crystal  symmetry  functional  computed fundamental gap including spin–orbit effects [eV]
NiTa2Se7  C2/m  r2SCAN+rVV10  0.00